Q: What does r2SCAN give for RbNa2AcI6 in R3?
A: The unit-cell parameter a is 8.363 Å and the c lattice constant is 22.69 Å.

Q: What does r2SCAN give for Ca₃Zn₈In₃ in C2/m, no. 12?
A: The unit-cell parameter a is 13.94 Å, the unit cell dimension b is 9.796 Å and the c lattice constant is 4.376 Å.

Task: estimate the r2SCAN result for GaB₂As₂Sb in Imm2, no. 44.
Answer: unit-cell parameter a 3.641 Å, unit cell dimension b 11.19 Å, c lattice constant 5.258 Å, mass density 5.629 g/cm^3, ⟨d_NN⟩ 2.178 Å and shortest interatomic distance 2.086 Å

Q: What does r2SCAN give for Ca₄La₂As₃O₂ in I4/mmm, no. 139?
A: The unit-cell parameter a is 4.560 Å and the c lattice constant is 24.45 Å.

Task: estimate the r2SCAN result for C14 Laves phase KAg₂.
Answer: unit-cell parameter a 5.810 Å, c lattice constant 9.888 Å, mass density 5.856 g/cm^3, ⟨d_NN⟩ 3.070 Å and shortest interatomic distance 2.875 Å

Task: estimate the r2SCAN+rVV10 result for Ta₃ReSe₈ in Imm2, no. 44.
Answer: unit-cell parameter a 3.397 Å, unit cell dimension b 25.90 Å and c lattice constant 5.881 Å

Task: estimate the r2SCAN result for HfTaGaC in P3̄m1, no. 164.
Answer: unit-cell parameter a 3.196 Å and c lattice constant 13.68 Å

Task: estimate the r2SCAN result for Sr on the Y site in YCu₂Ga₂ in I4/mmm, no. 139 (1/5 substitution).
Answer: unit-cell parameter a 4.176 Å, c lattice constant 9.898 Å, average distance from the impurity site to the 16 nearest atoms 3.244 Å and relative change in mean atomic volume 2.156 %